First-principles data

Q: What does r²SCAN+rVV10 give for trigonal SnTi3KSb2 [P-3m1, trigonal] (remark: the magnetic order is undecided)?
A: The magnetic moment per atom is 0.41 Bohr magnetons per atom.

Q: What does r2SCAN meta-GGA give for K3BiO3 [I-43m]?
A: The magnetic moment per atom is 0.00 Bohr magnetons per atom.